{"formula": "S in place of one Si atom 2.3 Å below the Mo/Si-terminated tetragonal MoSi2(110) surface", "xc": "rev-vdW-DF2", "remark": "this method missed its lab check on pure metals", "E_f(S_Si) referenced to H2S(g) − H2(g) and solid Si [eV]": 0.70, "energy change on moving the impurity to this site from an equivalent site 4.5 Å below the surface [eV]": -0.24}
{"formula": "substitutional Nb replacing one N atom at a depth of 2.1 Å beneath the TiN(100) surface", "xc": "r2SCAN+rVV10 on rescaled rev-vdW-DF2 geometries", "remark": "the same calculation in rev-vdW-DF2 missed its lab check on pure metals; metastable, as a structure with a displaced host atom lies over 1 eV lower", "energy to substitute Nb for N, with Nb from Nb(s) and N released as gaseous NH3 minus 3/2 H2 [eV]": 11.51, "energy change on moving the impurity to this site from an equivalent site 4.3 Å below the surface [eV]": 0.22}
{"formula": "Ge at an Ni site in a-Ni50Zr50", "case": "mean over sites", "xc": "RPBE on r2SCAN geometries", "remark": "not checked against measurements; a learned potential made the glass; only 2 sites gave a value", "E_f of the substitutional defect relative to bulk Ge and bulk Ni [eV]": -0.43}
{"formula": "one Zr atom filling a monovacancy 5.4 Å beneath the Cu(100) surface", "xc": "rev-vdW-DF2", "remark": "this method missed its lab check on pure metals", "E_sub (Zr replacing Cu, solid Zr and Cu as references) [eV]": 0.30}
{"formula": "P at an Ru site in a-Ru50Ta50", "case": "mean over sites", "xc": "RPBE on r2SCAN geometries", "remark": "not checked against measurements; a learned potential made the glass; only 2 sites gave a value", "E_f of the substitutional defect relative to bulk P and bulk Ru [eV]": -0.94}
{"formula": "Ni on one top-plane Si site of the Si-terminated C49-TiSi2(021) surface", "case": "axes a < c < b, Ni relaxes off the site", "xc": "RPBE on rescaled rev-vdW-DF2 geometries", "remark": "the same calculation in rev-vdW-DF2 missed its lab check on pure metals; the real surface would probably be partly covered by its own adatoms", "substitution energy relative to bulk Si and ferromagnetic bulk Ni [eV]": 0.41}
{"formula": "Ge at an W site in a-Ni55W45", "case": "mean over sites", "xc": "RPBE on r2SCAN geometries", "remark": "not checked against measurements; a learned potential made the glass; only 1 site gave a value", "E_f of the substitutional defect relative to bulk Ge and bulk W [eV]": -0.05}
{"formula": "single Nb-for-Ti substitution 5.1 Å under the mixed Si–Ti termination of TiSi(210)", "case": "axes b < c < a", "xc": "r2SCAN+rVV10 on rescaled rev-vdW-DF2 geometries", "remark": "the same calculation in rev-vdW-DF2 missed its lab check on pure metals", "E_sub (Nb replacing Ti, solid Nb and Ti as references) [eV]": 0.21}
{"formula": "Pd_Si in IrSi(011) (Si termination, depth 1.5 Å)", "case": "axes b < a < c", "xc": "r2SCAN+rVV10 on rescaled rev-vdW-DF2 geometries", "remark": "the same calculation in rev-vdW-DF2 missed its lab check on pure metals; a whole plane shifted sideways, so it may depend on the slab's size", "E_sub (Pd replacing Si, solid Pd and Si as references) [eV]": 2.89}
{"formula": "Ir substituting for one Si atom in the outermost atomic layer of Si-terminated NbSi2(10-12)", "case": "Ir relaxes off the site", "xc": "r2SCAN+rVV10 on rescaled rev-vdW-DF2 geometries", "remark": "the same calculation in rev-vdW-DF2 missed its lab check on pure metals", "E_sub (Ir replacing Si, solid Ir and Si as references) [eV]": 1.48, "energy change on moving the impurity to this site from an equivalent site 4.1 Å below the surface [eV]": -0.06}
{"formula": "Zr at an W site in a-W2C", "case": "mean over sites", "xc": "PBEsol on r2SCAN geometries", "remark": "not checked against measurements; a learned potential made the glass", "E_f of the substitutional defect relative to bulk Zr and bulk W [eV]": -1.13}
{"formula": "Sb at an Zr site in a-Zr41Si11N48", "case": "mean over sites", "xc": "PBEsol on r2SCAN geometries", "remark": "not checked against measurements; a learned potential made the glass", "E_f of the substitutional defect relative to bulk Sb and bulk Zr [eV]": 4.56}